First-principles data

P63mc 4H-SiC with 2.08% Ge occupancy of the C sublattice (1.0×10²¹ cm⁻³), periodic array of neutral dopants, site beside 4 Si (quasi-cubic), at the undoped r2SCAN lattice, site symmetry 3m, no spin-orbit coupling by TASK on r²SCAN geometries (remark: not checked against measurements; another form is close in energy, and other methods may prefer it) => valence band edge shift due to doping (lowest split component) -0.306 eV, spectral weight of the lowest sublevel of the split valence band edge 43 %, ΔE on doping of the 2nd-lowest split VBM level 0.362 eV, spectral weight of the second-lowest VBM-derived level 53 %
SiC (polytype 3C, space group F-43m, dopant As, C-site dopant occupancy 6.25%, concentration 3.0×10²¹ cm⁻³), periodic array of neutral dopants, at the undoped r2SCAN lattice, no spin-orbit coupling by r²SCAN (remark: not checked against measurements) => valence band edge shift due to doping (lowest split component) -0.948 eV, spectral weight of the lowest sublevel of the split valence band edge 13 %, ΔE on doping of the 2nd-lowest split VBM level 0.136 eV, spectral weight of the second-lowest VBM-derived level 84 %
SiC (polytype 3C, space group F-43m, dopant Te, C-site dopant occupancy 6.25%, concentration 3.0×10²¹ cm⁻³), periodic array of neutral dopants, at the undoped r2SCAN lattice, no spin-orbit coupling by TASK on r²SCAN geometries (remark: not checked against measurements) => valence band edge shift due to doping (lowest split component) -0.994 eV, spectral weight of the lowest sublevel of the split valence band edge 19 %, ΔE on doping of the 2nd-lowest split VBM level 0.196 eV, spectral weight of the second-lowest VBM-derived level 77 %
ZnO:Ge (P63mc, [Ge] = 2.6×10²¹ cm⁻³, 6.25% of Zn sites), periodic array of neutral dopants, at the undoped r2SCAN lattice, no spin-orbit coupling by LAK on r²SCAN geometries (remark: not checked against measurements) => valence band edge shift due to doping (lowest split component) -0.441 eV, spectral weight of the lowest sublevel of the split valence band edge 9 %, ΔE on doping of the 2nd-lowest split VBM level 0.153 eV, spectral weight of the second-lowest VBM-derived level 62 %